amine-functionalized monoclinic HfO₂(001) bearing 3.8 bridging NH₂ and 3.8 bridging OH groups per square nanometer, surface Hf atom (bonded to 5 O and N, and to Cl of the adsorbate; 1.2 Å below the adsorbate-free surface's top heavy atom) beside intact adsorbed MoO2Cl2, adsorbate coverage of 0.95 per nm²; r2SCAN on r2SCAN+rVV10 geometries (remark: the surface is metastable, as it has a lower form); ground-state partial charge on Hf from Bader analysis 2.61 e; Bader charge of Hf with the core hole (hole charge included) 2.73 e